First-principles data

Sr2Ni4SbAs3 (P-4m2, no. 115); r2SCAN meta-GGA; unscreened plasma energy of free electrons 3.73 eV; least unscreened plasma energy over polarisations 2.38 eV; lowest plasmon 15.16 eV; plasmonic quality −ε1/ε2 at 633 nm 0.36; sunlight absorbed by an opaque piece 45 %; daylight through a 10 nm film 51 %
Sc6Ni2Ga (Immm, no. 71); r2SCAN meta-GGA; unscreened plasma energy of free electrons 1.57 eV; least unscreened plasma energy over polarisations 1.39 eV; lowest plasmon 13.73 eV; plasmonic quality −ε1/ε2 at 633 nm 0.15; sunlight absorbed by an opaque piece 43 %; daylight through a 10 nm film 27 %